Computed values

At the hybrid DFT (HSE06) level, PtCoAl (space group P63/mmc) (remark: doubtful) shows a formation energy from the elements of -0.69 eV per atom. According to DFT (LDA), GaAl2Sb3 (space group P3m1) (33% unlike-species pairs, P3m1 ordering) (remark: doubtful: it includes the strain energy of another functional's geometry) has a formation energy from the elements of -0.13 eV per atom.